Relaxed structures from a DFT study of NiSi (Pnma); MnP-type structure, axes b < a < c, in uniaxial strain normal to (001)

They can include metastable forms, forms that only their symmetry keeps from distorting, and reference structures, such as a clean host or a free molecule. Many lattices were held, and may come from another functional.

The crystal (NiSi), relaxed in r2SCAN with its uniaxial tensile strain held at 1.2% and no other strain:
{"group": "Pnma", "cell": {"a": 5.11, "b": 3.347, "c": 5.628}, "sites": [["Ni", "4c", 0.0073, 0.25, 0.1902], ["Si", "4c", 0.1796, 0.25, 0.5822]]}

The crystal (NiSi), relaxed in r2SCAN with its uniaxial tensile strain held at 3% and no other strain:
{"group": "Pnma", "cell": {"a": 5.11, "b": 3.347, "c": 5.728}, "sites": [["Ni", "4c", 0.0065, 0.25, 0.1921], ["Si", "4c", 0.1809, 0.25, 0.5801]]}

The crystal (NiSi), relaxed in r2SCAN with its uniaxial tensile strain held at 6% and no other strain:
{"group": "Pnma", "cell": {"a": 5.11, "b": 3.347, "c": 5.894}, "sites": [["Ni", "4c", 0.0049, 0.25, 0.8041], ["Si", "4c", 0.1836, 0.25, 0.423]]}

The crystal (NiSi), relaxed in r2SCAN with its uniaxial tensile strain held at 9% and no other strain:
{"group": "Pnma", "cell": {"a": 5.11, "b": 3.347, "c": 6.061}, "sites": [["Ni", "4c", 0.0034, 0.25, 0.2988], ["Si", "4c", 0.187, 0.25, 0.9259]]}

The crystal (NiSi), relaxed in r2SCAN with its uniaxial tensile strain held at 12% and no other strain:
{"group": "Pnma", "cell": {"a": 5.11, "b": 3.347, "c": 6.228}, "sites": [["Ni", "4c", 0.0023, 0.25, 0.2929], ["Si", "4c", 0.191, 0.25, 0.9285]]}

The crystal (NiSi), relaxed in r2SCAN with its uniaxial tensile strain held at 15% and no other strain:
{"group": "Pnma", "cell": {"a": 5.11, "b": 3.347, "c": 6.395}, "sites": [["Ni", "4c", 0.0019, 0.25, 0.7834], ["Si", "4c", 0.1981, 0.25, 0.4316]]}

The crystal (NiSi), relaxed in r2SCAN with its uniaxial tensile strain held at 18% and no other strain:
{"group": "Pnma", "cell": {"a": 5.11, "b": 3.347, "c": 6.562}, "sites": [["Ni", "4c", 0.0018, 0.25, 0.2722], ["Si", "4c", 0.2069, 0.25, 0.9341]]}

The crystal (NiSi), relaxed in r2SCAN with its uniaxial tensile strain held at 21% and no other strain:
{"group": "Pnma", "cell": {"a": 5.11, "b": 3.347, "c": 6.729}, "sites": [["Ni", "4c", 0.0012, 0.25, 0.7618], ["Si", "4c", 0.2186, 0.25, 0.4373]]}

The crystal (NiSi), relaxed in r2SCAN with its uniaxial tensile strain held at 24% and no other strain:
{"group": "Pnma", "cell": {"a": 5.11, "b": 3.347, "c": 6.895}, "sites": [["Ni", "4c", 0.0001, 0.75, 0.2471], ["Si", "4c", 0.2382, 0.25, 0.44]]}

The crystal (NiSi), relaxed in r2SCAN with its uniaxial tensile strain held at 19.5% and no other strain:
{"group": "Pnma", "cell": {"a": 5.11, "b": 3.347, "c": 6.645}, "sites": [["Ni", "4c", 0.0014, 0.25, 0.2669], ["Si", "4c", 0.2123, 0.25, 0.9356]]}

The crystal (NiSi), relaxed in r2SCAN with its uniaxial tensile strain held at 18.75% and no other strain:
{"group": "Pnma", "cell": {"a": 5.11, "b": 3.347, "c": 6.604}, "sites": [["Ni", "4c", 0.0015, 0.25, 0.2696], ["Si", "4c", 0.2102, 0.25, 0.9349]]}

The crystal (NiSi), relaxed in r2SCAN with its uniaxial tensile strain held at 20.25% and no other strain:
{"group": "Pnma", "cell": {"a": 5.11, "b": 3.347, "c": 6.687}, "sites": [["Ni", "4c", 0.0013, 0.25, 0.7641], ["Si", "4c", 0.2169, 0.25, 0.4364]]}

The crystal (NiSi), relaxed in r2SCAN with its uniaxial tensile strain held at 27% and no other strain:
{"group": "Pnma", "cell": {"a": 5.11, "b": 3.347, "c": 7.062}, "sites": [["Ni", "4c", 0.0007, 0.75, 0.7498], ["Si", "4c", 0.242, 0.75, 0.0586]]}

The crystal (NiSi), relaxed in r2SCAN with its uniaxial tensile strain held at 22.5% and no other strain:
{"group": "Pnma", "cell": {"a": 5.11, "b": 3.347, "c": 6.812}, "sites": [["Ni", "4c", 0.0003, 0.25, 0.2559], ["Si", "4c", 0.2305, 0.25, 0.9383]]}

The crystal (NiSi), relaxed in r2SCAN with its uniaxial tensile strain held at 21.75% and no other strain:
{"group": "Pnma", "cell": {"a": 5.11, "b": 3.347, "c": 6.77}, "sites": [["Ni", "4c", 0.0004, 0.25, 0.2429], ["Si", "4c", 0.2279, 0.25, 0.5624]]}

The crystal (NiSi), relaxed in r2SCAN with its uniaxial tensile strain held at 30% and no other strain:
{"group": "Pnma", "cell": {"a": 5.11, "b": 3.347, "c": 7.229}, "sites": [["Ni", "4c", 0.0005, 0.25, 0.7475], ["Si", "4c", 0.234, 0.75, 0.5556]]}

The crystal (NiSi), relaxed in r2SCAN with its uniaxial tensile strain held at 36% and no other strain:
{"group": "Pnma", "cell": {"a": 5.11, "b": 3.347, "c": 7.563}, "sites": [["Ni", "4c", 0.146, 0.75, 0.7952], ["Si", "4c", 0.1308, 0.75, 0.1089]]}

The crystal (NiSi), relaxed in r2SCAN with its uniaxial tensile strain held at 34.5% and no other strain:
{"group": "Pnma", "cell": {"a": 5.11, "b": 3.347, "c": 7.479}, "sites": [["Ni", "4c", 0.0015, 0.75, 0.7365], ["Si", "4c", 0.2112, 0.75, 0.4434]]}

The crystal (NiSi), relaxed in r2SCAN with its uniaxial tensile strain held at 33% and no other strain:
{"group": "Pnma", "cell": {"a": 5.11, "b": 3.347, "c": 7.396}, "sites": [["Ni", "4c", 0.0006, 0.75, 0.7594], ["Si", "4c", 0.2169, 0.75, 0.0564]]}

The crystal (NiSi), relaxed in PBEsol with its uniaxial tensile strain held at 1.2% and no other strain:
{"group": "Pnma", "cell": {"a": 5.105, "b": 3.361, "c": 5.58}, "sites": [["Ni", "4c", 0.0088, 0.25, 0.3118], ["Si", "4c", 0.1796, 0.25, 0.9145]]}

The crystal (NiSi), relaxed in PBEsol with its uniaxial tensile strain held at 3% and no other strain:
{"group": "Pnma", "cell": {"a": 5.105, "b": 3.361, "c": 5.679}, "sites": [["Ni", "4c", 0.0078, 0.25, 0.31], ["Si", "4c", 0.181, 0.25, 0.9166]]}

The crystal (NiSi), relaxed in PBEsol with its uniaxial tensile strain held at 6% and no other strain:
{"group": "Pnma", "cell": {"a": 5.105, "b": 3.361, "c": 5.844}, "sites": [["Ni", "4c", 0.0061, 0.25, 0.3065], ["Si", "4c", 0.1836, 0.25, 0.9197]]}

The crystal (NiSi), relaxed in PBEsol with its uniaxial tensile strain held at 9% and no other strain:
{"group": "Pnma", "cell": {"a": 5.105, "b": 3.361, "c": 6.01}, "sites": [["Ni", "4c", 0.0051, 0.25, 0.6983], ["Si", "4c", 0.1871, 0.25, 0.0772]]}

The crystal (NiSi), relaxed in PBEsol with its uniaxial tensile strain held at 12% and no other strain:
{"group": "Pnma", "cell": {"a": 5.105, "b": 3.361, "c": 6.175}, "sites": [["Ni", "4c", 0.0036, 0.25, 0.7959], ["Si", "4c", 0.1914, 0.25, 0.4258]]}

The crystal (NiSi), relaxed in PBEsol with its uniaxial tensile strain held at 15% and no other strain:
{"group": "Pnma", "cell": {"a": 5.105, "b": 3.361, "c": 6.341}, "sites": [["Ni", "4c", 0.0025, 0.25, 0.2881], ["Si", "4c", 0.1969, 0.25, 0.9289]]}

The crystal (NiSi), relaxed in PBEsol with its uniaxial tensile strain held at 21% and no other strain:
{"group": "Pnma", "cell": {"a": 5.105, "b": 3.361, "c": 6.671}, "sites": [["Ni", "4c", 0.0017, 0.25, 0.7378], ["Si", "4c", 0.2236, 0.25, 0.0647]]}

The crystal (NiSi), relaxed in PBEsol with its uniaxial tensile strain held at 24% and no other strain:
{"group": "Pnma", "cell": {"a": 5.105, "b": 3.361, "c": 6.837}, "sites": [["Ni", "4c", 0.0002, 0.75, 0.751], ["Si", "4c", 0.2457, 0.25, 0.5617]]}

The crystal (NiSi), relaxed in PBEsol with its uniaxial tensile strain held at 19.5% and no other strain:
{"group": "Pnma", "cell": {"a": 5.105, "b": 3.361, "c": 6.589}, "sites": [["Ni", "4c", 0.0021, 0.25, 0.2685], ["Si", "4c", 0.2156, 0.25, 0.9339]]}

The crystal (NiSi), relaxed in PBEsol with its uniaxial tensile strain held at 16.89% and no other strain:
{"group": "Pnma", "cell": {"a": 5.105, "b": 3.361, "c": 6.445}, "sites": [["Ni", "4c", 0.0025, 0.25, 0.2195], ["Si", "4c", 0.2031, 0.25, 0.5691]]}

The crystal (NiSi), relaxed in PBEsol with its uniaxial tensile strain held at 18% and no other strain:
{"group": "Pnma", "cell": {"a": 5.105, "b": 3.361, "c": 6.506}, "sites": [["Ni", "4c", 0.0023, 0.25, 0.2757], ["Si", "4c", 0.2081, 0.25, 0.9322]]}

The crystal (NiSi), relaxed in PBEsol with its uniaxial tensile strain held at 27% and no other strain:
{"group": "Pnma", "cell": {"a": 5.105, "b": 3.361, "c": 7.002}, "sites": [["Ni", "4c", 0.0007, 0.25, 0.2492], ["Si", "4c", 0.249, 0.75, 0.0583]]}

The crystal (NiSi), relaxed in PBEsol with its uniaxial tensile strain held at 25.5% and no other strain:
{"group": "Pnma", "cell": {"a": 5.105, "b": 3.361, "c": 6.919}, "sites": [["Ni", "4c", 0.0003, 0.25, 0.2497], ["Si", "4c", 0.2497, 0.25, 0.5601]]}

The crystal (NiSi), relaxed in PBEsol with its uniaxial tensile strain held at 22.5% and no other strain:
{"group": "Pnma", "cell": {"a": 5.105, "b": 3.361, "c": 6.754}, "sites": [["Ni", "4c", 0.0001, 0.25, 0.2472], ["Si", "4c", 0.2432, 0.25, 0.5629]]}

The crystal (NiSi), relaxed in PBEsol with its uniaxial tensile strain held at 21.75% and no other strain:
{"group": "Pnma", "cell": {"a": 5.105, "b": 3.361, "c": 6.713}, "sites": [["Ni", "4c", 0.0012, 0.25, 0.7415], ["Si", "4c", 0.2317, 0.25, 0.0638]]}

The crystal (NiSi), relaxed in PBEsol with its uniaxial tensile strain held at 23.25% and no other strain:
{"group": "Pnma", "cell": {"a": 5.105, "b": 3.361, "c": 6.795}, "sites": [["Ni", "4c", 0.0001, 0.25, 0.2476], ["Si", "4c", 0.2446, 0.75, 0.4376]]}

The crystal (NiSi), relaxed in PBEsol with its uniaxial tensile strain held at 22.88% and no other strain:
{"group": "Pnma", "cell": {"a": 5.105, "b": 3.361, "c": 6.775}, "sites": [["Ni", "4c", 0.0003, 0.75, 0.7531], ["Si", "4c", 0.2425, 0.75, 0.4374]]}

The crystal (NiSi), relaxed in PBEsol with its uniaxial tensile strain held at 24.75% and no other strain:
{"group": "Pnma", "cell": {"a": 5.105, "b": 3.361, "c": 6.878}, "sites": [["Ni", "4c", 0.0004, 0.75, 0.7509], ["Si", "4c", 0.2485, 0.25, 0.5609]]}

The crystal (NiSi), relaxed in PBEsol with its uniaxial tensile strain held at 30% and no other strain:
{"group": "Pnma", "cell": {"a": 5.105, "b": 3.361, "c": 7.168}, "sites": [["Ni", "4c", 0.0004, 0.25, 0.7503], ["Si", "4c", 0.2489, 0.75, 0.9438]]}

The crystal (NiSi), relaxed in PBEsol with its uniaxial tensile strain held at 33% and no other strain:
{"group": "Pnma", "cell": {"a": 5.105, "b": 3.361, "c": 7.333}, "sites": [["Ni", "4c", 0.0001, 0.25, 0.2499], ["Si", "4c", 0.2491, 0.75, 0.4449]]}

The crystal (NiSi), relaxed in PBEsol with its uniaxial tensile strain held at 36% and no other strain:
{"group": "Pnma", "cell": {"a": 5.105, "b": 3.361, "c": 7.498}, "sites": [["Ni", "4c", 0.0002, 0.75, 0.25], ["Si", "4c", 0.2494, 0.25, 0.4456]]}

The crystal (NiSi), relaxed in PBEsol with its uniaxial tensile strain held at 39% and no other strain:
{"group": "Pnma", "cell": {"a": 5.105, "b": 3.361, "c": 7.664}, "sites": [["Ni", "4c", 0.1435, 0.25, 0.2966], ["Si", "4c", 0.1432, 0.25, 0.612]]}

The crystal (NiSi), relaxed in PBEsol with its uniaxial tensile strain held at 37.5% and no other strain:
{"group": "Pnma", "cell": {"a": 5.105, "b": 3.361, "c": 7.581}, "sites": [["Ni", "4c", 0.0005, 0.75, 0.7496], ["Si", "4c", 0.2496, 0.25, 0.5551]]}

The crystal (NiSi), relaxed in PBEsol with its uniaxial tensile strain held at 38.25% and no other strain:
{"group": "Pnma", "cell": {"a": 5.105, "b": 3.361, "c": 7.622}, "sites": [["Ni", "4c", 0.0007, 0.75, 0.7506], ["Si", "4c", 0.2483, 0.25, 0.9438]]}

The crystal (NiSi), relaxed in PBEsol with its uniaxial tensile strain held at 37.5% and no other strain:
{"group": "Pnma", "cell": {"a": 5.105, "b": 3.361, "c": 7.581}, "sites": [["Ni", "4c", 0.1389, 0.25, 0.7959], ["Si", "4c", 0.1449, 0.25, 0.1116]]}

The crystal (NiSi), relaxed in PBEsol with its uniaxial tensile strain held at 36.75% and no other strain:
{"group": "Pnma", "cell": {"a": 5.105, "b": 3.361, "c": 7.54}, "sites": [["Ni", "4c", 0.0004, 0.75, 0.7497], ["Si", "4c", 0.2497, 0.25, 0.5551]]}

The crystal (NiSi), relaxed in PBEsol with its uniaxial tensile strain held at 36.75% and no other strain:
{"group": "Pnma", "cell": {"a": 5.105, "b": 3.361, "c": 7.54}, "sites": [["Ni", "4c", 0.009, 0.25, 0.2358], ["Si", "4c", 0.2176, 0.25, 0.9403]]}

The crystal (NiSi), relaxed in PBEsol with its uniaxial tensile strain held at 36% and no other strain:
{"group": "Pnma", "cell": {"a": 5.105, "b": 3.361, "c": 7.498}, "sites": [["Ni", "4c", 0.0032, 0.25, 0.7391], ["Si", "4c", 0.224, 0.25, 0.4429]]}

The crystal (NiSi), relaxed in PBEsol with its uniaxial tensile strain held at 34.32% and no other strain:
{"group": "Pnma", "cell": {"a": 5.105, "b": 3.361, "c": 7.406}, "sites": [["Ni", "4c", 0.0007, 0.25, 0.2477], ["Si", "4c", 0.2436, 0.25, 0.9444]]}

The crystal (NiSi), relaxed in RPBE with its uniaxial tensile strain held at 1.2% and no other strain:
{"group": "Pnma", "cell": {"a": 5.215, "b": 3.373, "c": 5.735}, "sites": [["Ni", "4c", 0.0071, 0.25, 0.1898], ["Si", "4c", 0.1794, 0.25, 0.581]]}

The crystal (NiSi), relaxed in RPBE with its uniaxial tensile strain held at 3% and no other strain:
{"group": "Pnma", "cell": {"a": 5.215, "b": 3.373, "c": 5.837}, "sites": [["Ni", "4c", 0.0061, 0.25, 0.6916], ["Si", "4c", 0.1806, 0.25, 0.0789]]}

The crystal (NiSi), relaxed in RPBE with its uniaxial tensile strain held at 6% and no other strain:
{"group": "Pnma", "cell": {"a": 5.215, "b": 3.373, "c": 6.007}, "sites": [["Ni", "4c", 0.0047, 0.25, 0.1955], ["Si", "4c", 0.1833, 0.25, 0.576]]}

The crystal (NiSi), relaxed in RPBE with its uniaxial tensile strain held at 9% and no other strain:
{"group": "Pnma", "cell": {"a": 5.215, "b": 3.373, "c": 6.177}, "sites": [["Ni", "4c", 0.0036, 0.25, 0.6997], ["Si", "4c", 0.1862, 0.25, 0.0732]]}

The crystal (NiSi), relaxed in RPBE with its uniaxial tensile strain held at 12% and no other strain:
{"group": "Pnma", "cell": {"a": 5.215, "b": 3.373, "c": 6.347}, "sites": [["Ni", "4c", 0.0024, 0.25, 0.7055], ["Si", "4c", 0.1903, 0.25, 0.0704]]}

The crystal (NiSi), relaxed in RPBE with its uniaxial tensile strain held at 15% and no other strain:
{"group": "Pnma", "cell": {"a": 5.215, "b": 3.373, "c": 6.517}, "sites": [["Ni", "4c", 0.0013, 0.25, 0.213], ["Si", "4c", 0.1955, 0.25, 0.5677]]}

The crystal (NiSi), relaxed in RPBE with its uniaxial tensile strain held at 18% and no other strain:
{"group": "Pnma", "cell": {"a": 5.215, "b": 3.373, "c": 6.687}, "sites": [["Ni", "4c", 0.0014, 0.25, 0.7243], ["Si", "4c", 0.2044, 0.25, 0.0646]]}

The crystal (NiSi), relaxed in RPBE with its uniaxial tensile strain held at 21% and no other strain:
{"group": "Pnma", "cell": {"a": 5.215, "b": 3.373, "c": 6.857}, "sites": [["Ni", "4c", 0.0014, 0.25, 0.7362], ["Si", "4c", 0.2165, 0.25, 0.0618]]}

The crystal (NiSi), relaxed in RPBE with its uniaxial tensile strain held at 24% and no other strain:
{"group": "Pnma", "cell": {"a": 5.215, "b": 3.373, "c": 7.027}, "sites": [["Ni", "4c", 0.0002, 0.75, 0.254], ["Si", "4c", 0.2343, 0.25, 0.0588]]}

The crystal (NiSi), relaxed in RPBE with its uniaxial tensile strain held at 19.5% and no other strain:
{"group": "Pnma", "cell": {"a": 5.215, "b": 3.373, "c": 6.772}, "sites": [["Ni", "4c", 0.0015, 0.25, 0.7304], ["Si", "4c", 0.2101, 0.25, 0.0632]]}

The crystal (NiSi), relaxed in RPBE with its uniaxial tensile strain held at 27% and no other strain:
{"group": "Pnma", "cell": {"a": 5.215, "b": 3.373, "c": 7.197}, "sites": [["Ni", "4c", 0.002, 0.75, 0.2495], ["Si", "4c", 0.2433, 0.75, 0.5561]]}

The crystal (NiSi), relaxed in RPBE with its uniaxial tensile strain held at 22.5% and no other strain:
{"group": "Pnma", "cell": {"a": 5.215, "b": 3.373, "c": 6.942}, "sites": [["Ni", "4c", 0.0008, 0.25, 0.2414], ["Si", "4c", 0.2253, 0.25, 0.5602]]}

The crystal (NiSi), relaxed in RPBE with its uniaxial tensile strain held at 21.75% and no other strain:
{"group": "Pnma", "cell": {"a": 5.215, "b": 3.373, "c": 6.9}, "sites": [["Ni", "4c", 0.001, 0.25, 0.2389], ["Si", "4c", 0.2213, 0.25, 0.5609]]}

The crystal (NiSi), relaxed in RPBE with its uniaxial tensile strain held at 23.25% and no other strain:
{"group": "Pnma", "cell": {"a": 5.215, "b": 3.373, "c": 6.985}, "sites": [["Ni", "4c", 0.0003, 0.25, 0.7441], ["Si", "4c", 0.2306, 0.25, 0.0593]]}

The crystal (NiSi), relaxed in RPBE with its uniaxial tensile strain held at 30% and no other strain:
{"group": "Pnma", "cell": {"a": 5.215, "b": 3.373, "c": 7.367}, "sites": [["Ni", "4c", 0.0013, 0.25, 0.2477], ["Si", "4c", 0.2356, 0.75, 0.0547]]}

The crystal (NiSi), relaxed in RPBE with its uniaxial tensile strain held at 28.5% and no other strain:
{"group": "Pnma", "cell": {"a": 5.215, "b": 3.373, "c": 7.282}, "sites": [["Ni", "4c", 0.0016, 0.25, 0.2486], ["Si", "4c", 0.2424, 0.75, 0.0547]]}

The crystal (NiSi), relaxed in RPBE with its uniaxial tensile strain held at 27.75% and no other strain:
{"group": "Pnma", "cell": {"a": 5.215, "b": 3.373, "c": 7.24}, "sites": [["Ni", "4c", 0.0009, 0.25, 0.2494], ["Si", "4c", 0.2442, 0.75, 0.0554]]}

The crystal (NiSi), relaxed in RPBE with its uniaxial tensile strain held at 33% and no other strain:
{"group": "Pnma", "cell": {"a": 5.215, "b": 3.373, "c": 7.538}, "sites": [["Ni", "4c", 0.0006, 0.25, 0.7408], ["Si", "4c", 0.2204, 0.75, 0.5541]]}

The crystal (NiSi), relaxed in RPBE with its uniaxial tensile strain held at 36% and no other strain:
{"group": "Pnma", "cell": {"a": 5.215, "b": 3.373, "c": 7.708}, "sites": [["Ni", "4c", 0.1626, 0.75, 0.8015], ["Si", "4c", 0.1223, 0.75, 0.1132]]}

The crystal (NiSi), relaxed in RPBE with its uniaxial tensile strain held at 34.5% and no other strain:
{"group": "Pnma", "cell": {"a": 5.215, "b": 3.373, "c": 7.623}, "sites": [["Ni", "4c", 0.0187, 0.75, 0.2652], ["Si", "4c", 0.2052, 0.75, 0.5617]]}

The crystal (NiSi), relaxed in RPBE with its uniaxial tensile strain held at 33.75% and no other strain:
{"group": "Pnma", "cell": {"a": 5.215, "b": 3.373, "c": 7.58}, "sites": [["Ni", "4c", 0, 0.25, 0.7382], ["Si", "4c", 0.2156, 0.75, 0.5544]]}

The crystal (NiSi), relaxed in RPBE with its uniaxial tensile strain held at 31.8% and no other strain:
{"group": "Pnma", "cell": {"a": 5.215, "b": 3.373, "c": 7.47}, "sites": [["Ni", "4c", 0.0006, 0.25, 0.7436], ["Si", "4c", 0.2256, 0.75, 0.554]]}
